Calculated properties

With r²SCAN-D4//PBE0-D3(BJ), we obtain for the gas-phase reaction Se(NEtMe)2 + H2O → Se(NEtMe)(OH) + HNEtMe (remark: not checked against measurements) a ΔH_rxn at 298 K of 17.9 kJ mol⁻¹.
Calculations on the gas-phase reaction PH2(iPr) → PH3 + propene with ωB97M(2)//PBE0-D3(BJ) (remark: not checked against measurements) yield a ΔH_rxn at 298 K of 93.3 kJ mol⁻¹.
Calculations on the gas-phase reaction between GaF3 and SiCl2 yielding the insertion product Ga(SiCl2F)F2 with r²SCAN-D4//ωB97X-D3(BJ) yield a ΔrH(298 K) of -246.9 kJ mol⁻¹.
With CCSD(T)//ωB97X-D3(BJ), we obtain for the SiHI2 + H2O abstraction channel of the gas-phase SiH2I2 + OH reaction a ΔrH(298 K) of -128.8 kJ mol⁻¹.
With PBE0-D3(BJ)//ωB97X-D3(BJ), we obtain for the exchange reaction BCl3(g) + SiH4(g) → BHCl2(g) + SiH3Cl(g) (remark: not checked against measurements) a ΔrH(298 K) of -10.8 kJ mol⁻¹.
Calculations on the gas-phase reaction CH3CH(OH)CH2NCH2 → CH3CH(CH2)OH + CH2N with ωB97M-V//PBE0-D3(BJ) (remark: not checked against measurements) yield a ΔrH(298 K) of 317.9 kJ mol⁻¹.
Calculations on the gas-phase reaction HfCpCl3 + Si(OH)(OSiH3)3 → Hf(OSi(OSiH3)3)CpCl2 + HCl (second reactant: a molecular model of a lone silanol; surface modeled: silica) with PW6B95-D3(BJ)//ωB97X-D3(BJ) (remark: not checked against measurements) yield a ΔrH(298 K) of -12.5 kJ mol⁻¹.
Calculations on the gas-phase silylation reaction Ti(N(CH3)2)4 + SiH4 → Ti(N(CH3)2)3(SiH3) + HN(CH3)2 with PBE0-D3(BJ)//ωB97X-D3(BJ) (remark: not checked against measurements) yield a ΔrH(298 K) of 70.2 kJ mol⁻¹.